With r2SCANh, we obtain for KTaS3 (Cc) a V/N of 27.1 A^3/atom.